DFT results

non-crystalline InGaZnO₄ formed by cooling at 3 kelvin per picosecond, O atom (neighbours Ga at 1.87 Å (which has 4 O), Zn at 1.93 Å (4 O), Zn at 2.06 Å (4 O), Zn at 2.20 Å (4 O); 2.64 Å from the defect) at an O vacancy (charge +1; the missing O was bonded to 1 In, 1 Ga and 2 Zn; nearest metals Zn at 1.9 Å, Ga at 2.0 Å, In at 2.5 Å, Zn at 2.9 Å and Ga at 3.7 Å) | HSE06 on r2SCAN geometries (remark: a learned potential made the glass; this form is never the stable one in HSE06) | net s spin on the atom (in its PAW sphere) 0.007 electrons | net p spin on the atom (in its PAW sphere) 0.052 electrons